According to TASK, SnClBr in Pnma has a computed widest gap in the density of states around EF of 3.837 eV and a computed HOMO-LUMO gap of 3.837 eV.

At the HISS level, the Eu2O2S (11-20) surface in P-3m1 (t_film = 7.7 Å) (remark: doubtful: differences from other cells or methods may come from unequal k-meshes, smearings or other settings) shows a maximum atom-resolved spin moment of 5.933 μ_B.